Simulation summary

[r²SCAN+rVV10] an α-In2Se3-type monolayer of AlGaSe3 (Se-Al-Se-Ga-Se from the bottom), the polar form is the one with its fourfold metal below, in a form that is polar, but stacked as AbBaC, on the polar form's lattice (remark: not checked against measurements): relative energy with respect to the polar structure = -5.11 meV per 5-atom cell
[r²SCAN] Ga2SeTe2 monolayer, α-In2Se3 structure, tellurium-gallium-selenium-gallium-tellurium from the bottom, AbCaB stacking with sixfold metals and central anion centred, polar-form lattice (remark: not checked against measurements; the gap closes away from the polar form, so it's sensitive to the k-mesh; the polar form is unstable): relative energy with respect to the polar structure = 783.02 meV per 5-atom cell